cubic LiS₄Ti₂ (Fd3̄m) was studied in DFT-PBE, where its formation energy equals -1.38 eV/atom.
Within DFT-PBEsol, cubic NiRu₃Si₈ (Pm3̄m) (remark: doubtful: it includes the strain energy of another functional's geometry) is found to have a formation energy of -0.33 eV/atom.
Within SevenNet-l3i5 (machine-learned potential), orthorhombic B₂FeNi₃ (Fmm2) is found to have a formation energy of -0.30 eV/atom.
tetragonal Be₂CaGe₂ (P4/nmm) was studied in PET-OMAD-S (machine-learned potential), where its formation energy equals -0.32 eV/atom.
Within MACE-MPA-0 (machine-learned potential), orthorhombic IrO₄Rh (Pmn2₁) is found to have a formation energy of -0.95 eV/atom.
Within DFT (LDA), a sheet of monoclinic BiGa₂SbTe₆ (Pm) (1-layer slab) (remark: doubtful: it includes the strain energy of another functional's geometry) is found to have a formation energy of -0.12 eV/atom.
Within DFT (LDA), a sheet of monoclinic Mo₂NbS₃Se₃ (Cm) (1-layer slab) (remark: doubtful: it includes the strain energy of another functional's geometry) is found to have a formation energy of -0.93 eV/atom.
Mo3GeSi5 (Cm) was studied in DFT-PBEsol, where its formation energy equals -0.53 eV/atom.
Within rVV10, monoclinic O₃Pb₄S (Pm) is found to have a formation energy of -0.95 eV/atom.
cubic FH₃Na₄ (Pm3̄m) was studied in PET-MAD-S 1.6 (machine-learned potential), where its formation energy equals -0.95 eV/atom.
tetragonal SrN₂ (strontium pernitride) (I4/mmm) was studied in DFT (r2SCAN) (remark: doubtful: it includes the strain energy of another functional's geometry), where its formation energy equals -0.59 eV/atom.
Within DFT-PBE, orthorhombic MoSe₃TeW (Pmc2₁) (remark: doubtful: it includes the strain energy of another functional's geometry) is found to have a formation energy of -0.48 eV/atom.
MnNiAs (F-43m) was studied in DFT-PBE, where its formation energy equals -0.23 eV/atom.
hexagonal WO3 (P6/mmm) was studied in DFT-PBE (remark: doubtful: it includes the strain energy of another functional's geometry), where its formation energy equals -2.13 eV/atom. Measurements on WO3 (P21/c) find a formation enthalpy of -201.45 kcal/mol (298 K, yellow form).
Within DFT-PBE, orthorhombic Co₂Ge₃Hf₃ (Cmcm) (remark: doubtful: it includes the strain energy of another functional's geometry) is found to have a formation energy of -0.64 eV/atom.
monoclinic HfSSe (C2/m) was studied in DFT (LDA) (remark: doubtful: it includes the strain energy of another functional's geometry), where its formation energy equals -1.51 eV/atom.
Within MS2, hexagonal GePdPt (P6̄2m) (remark: doubtful: it includes the strain energy of another functional's geometry) is found to have a formation energy of -0.55 eV/atom.
BaSr3 (Fm-3m) was studied in DFT-PBE, where its formation energy equals 0.01 eV/atom.
triclinic As₄Mo₂P₄ReW (P1) was studied in MACE-MPA-0 (machine-learned potential), where its formation energy equals -0.25 eV/atom.
Within DFT-PBEsol, orthorhombic Cd₃S₄Zn (Amm2) is found to have a formation energy of -0.65 eV/atom.
monoclinic BaCaHfO₆Zr (Pm) was studied in DFT (r2SCAN), where its formation energy equals -3.63 eV/atom.
Within MS2, tetragonal LuO₈V₂Y (I4̄) (remark: doubtful: it includes the strain energy of another functional's geometry) is found to have a formation energy of -2.99 eV/atom.
trigonal CNNbV (P3m1) was studied in rev-vdW-DF2 (remark: doubtful: it includes the strain energy of another functional's geometry), where its formation energy equals -0.85 eV/atom.
Within PET-MAD-S 1.6 (machine-learned potential), HfSnS2Se2 (Pm) (remark: doubtful: it includes the strain energy of another functional's geometry) is found to have a formation energy of -1.02 eV/atom.